Simulation summary

4H-SiC (000-1) contacted by NiSi
functional: r2SCAN with HSE06 band edges
remark: this method failed its lab check
n-type SBH: 1.82 eV
p-type SBH: 1.32 eV